Simulation summary

[DFT (PBE)] KHg₂ intermetallic [Imma], (110) face, 4.5 Å slab: avg. NN distance rNN = 3.325 angstrom, film thickness (nucleus to nucleus) = 3.796 angstrom, smallest interatomic separation = 3.158 angstrom
[DFT (PBE)] SnSiO₄(010) surface [Cmmm], 13.0 Å slab: avg. NN distance rNN = 1.868 angstrom, film thickness (nucleus to nucleus) = 12.24 angstrom, smallest interatomic separation = 1.765 angstrom